InGeSiP (space group Pmc21) by DFT-r2SCAN → r2SCAN electronic dielectric constant 11.84
KRbSi6As6 (space group Cm, no. 8) by DFT-r2SCAN → r2SCAN electronic dielectric constant 7.32
HfBaN2 (space group P4/nmm, no. 129) by DFT-r2SCAN → r2SCAN electronic dielectric constant 6.49
WSrSiN4 (space group P6_3, no. 173) by DFT-r2SCAN → r2SCAN electronic dielectric constant 4.96
PbSrO2 (space group P2_1/m, no. 11) by DFT-r2SCAN → r2SCAN electronic dielectric constant 4.56
Be2ZnHgTe4 (space group Pc, no. 7) by DFT-r2SCAN → r2SCAN electronic dielectric constant 8.22
Ge5As4P25 (space group P-1) by DFT-r2SCAN → r2SCAN electronic dielectric constant 11.28
SnBeP2 (space group Pna2_1, no. 33) by DFT-r2SCAN → r2SCAN electronic dielectric constant 9.75